DFT results

| crystal | system | functional | remark | segregation energy relative to a substitutional site in bulk Ir (negative = favorable segregation) [eV] |
|---|---|---|---|---|
| P solute at the Σ3 (112)[11̄0] STGB in fcc Ir | minimum-energy interstitial configuration, one solute per 0.72 nm² | r²SCAN | this method missed its lab check | -1.37 |